First-principles data

With DFT (r2SCAN), we obtain for the recoil ejection of TiCl from the surface of initially bare TiN(100), then modified (N replaced by 3 Cl: 1.4 per nm²) (kick along the outward normal to the group TiCl as a whole with ligands that it shared with its neighbours, which has 4 Ti-N and 3 Cl-Ti bonds to the surface and whose Ti lies 2.53 Å below the highest atom, 0.71 nm² cell at 0 K) a mean length of its Ti-N bonds to the surface before the kick of 2.07 Å, a mean length of its Cl-Ti bonds to the surface before the kick of 2.72 Å, an intra-group Ti-Cl bond length in the unkicked structure of 2.72 Å, a summed Bader atomic charges of the moiety before the momentum kick of 0.92 e, a Bader charge on the kicked Ti atom before the kick of 1.68 e and an average net atomic charge (Bader) per N atom bonded to it before the recoil is applied of -1.70 e.